Task: estimate the r2SCAN with HSE06 band edges result for the selenium self-interstitial (Se_{i}) in orthorhombic Cu2BaSe2 (optimal growth conditions for forming the defect) (remark: further charges may be stable).
Answer: formation energy at the VBM for charge state 0 2.10 eV and formation energy at the VBM for charge state -2 5.21 eV

Q: What does r2SCAN with HSE06 band edges give for F vacancy in SrCaNF (R3m)?
A: The E_ZPL (electron capture, initial charge +1) is 1.60 eV, the relaxation energy E_rel (electron capture, initial charge +1) is 0.51 eV, the mean phonon energy Eph for capture of an electron by the +1 charge state is 43 meV, the HR factor S, lower limit (e⁻ capture, charge state +1) is 12.1, the classical NMP barrier (e⁻ capture, initial charge state +1) is 0.57 eV and the peak photon energy emitted if electron capture by the +1 charge state is radiative is 1.08 eV.